Computed values

rev-vdW-DF2 run on TaAlSi in P3212, (0001) surface, 13.5 Å film (remark: doubtful: it includes the strain energy of another functional's geometry) finished: γ_surf = 2.23 J/m²